## HfSnTe4 (space group I-4), ε_biax = -2.4% in the (001) plane
PBE0@PBE results
computed E_gap: 1.48 eV